Computed values

HSE06 (relaxed in HSE06) run on fluorine substituting for oxygen in amorphous gallium zinc oxide with Ga:Zn = 5:1, at an O site with original Ga–O bond lengths of 1.85, 1.86 and 1.96 Å, EF at the CBM, referenced to ½F2 and ½O2 (remark: a learned potential made the glass; not checked against measurements; one site in one model; may include the glass's own relaxation; includes a lasting rearrangement of the glass) finished: ΔEf (charge +1) = -0.11 eV
r2SCAN+rVV10//rev-vdW-DF2 run on CH3CHI adsorbed on the Mo(110) surface with 2.3 preadsorbed acetylacetonate ligands per nm², 1.75 nm² cell, acac: acetylacetonate (remark: the same calculation in rev-vdW-DF2 missed its lab check on clean surfaces; an adsorbed state may be short-lived; the layer has a lower arrangement that the search missed) finished: formation energy referenced to gas-phase CH4, HI and H2 = 1.02 eV
rev-vdW-DF2 run on HCOO on the (0001) surface of ruthenium precovered with 2.9 PF3 species per nm², 1.02 nm² surface supercell (remark: this method missed its lab check on clean surfaces) finished: formation energy referenced to gas-phase H2O, CH4 and H2 = 0.61 eV, weakening of adsorption relative to the clean surface (positive if weaker) = -0.06 eV
rev-vdW-DF2 run on SiH2N(CH3)2 adsorbed on Mo/Si-terminated tetragonal MoSi2(110) (remark: this method missed its lab check) finished: ΔEf [CH4(g)/NH3(g)/SiH4(g)/H2(g) reference] = 0.00 eV
HISS run on an O vacancy near the interface of Al2O3 on In-terminated InP(001), 5.8 Å into the amorphous Al2O3 from interface 1, the upper cation-terminated (001) face of InP against Al2O3, at a site bonded to 3 Al, Fermi level at the VBM of InP, against O2 molecules (remark: one site in one model; not checked against measurements) finished: ΔEf, charge state +1 = 4.85 eV, ΔEf, charge state 0 = 6.97 eV
RPBE//rev-vdW-DF2 run on SiFI2 adsorbed on the Si-terminated Mo5Si3(110) surface (remark: the same calculation in rev-vdW-DF2 missed its lab check) finished: ΔEf [HF(g)/SiH4(g)/HI(g)/H2(g) reference] = -2.32 eV
r2SCAN+rVV10//rev-vdW-DF2 run on Ir(CH2CHCH2) adsorbed on Si-terminated IrSi(011) (axes b < a < c) with 15.3 Si per nm² adsorbed beforehand, 1.57 nm² surface supercell (remark: the same calculation in rev-vdW-DF2 missed its lab check on clean surfaces; the surface itself rearranges; an adsorbed state may be short-lived; the layer is metastable) finished: formation energy referenced to solid Ir and gas-phase CH4 and H2 = 0.40 eV, weakening of adsorption relative to the clean surface (positive if weaker) = -2.10 eV
HSE06 run on a Si vacancy near the interface of SiO2 on relaxed Si0.5Ge0.5(001), 4.9 Å into the Si0.5Ge0.5 from interface 2, at a site bonded to 2 Ge + 2 Si, Fermi level at the VBM of Si0.5Ge0.5, against Si (remark: one site in one model; the defect moves or rebonds away from this site; its rebonding leaves an atom further out short of a bond; not checked against measurements) finished: ΔEf, charge state -2 = 3.28 eV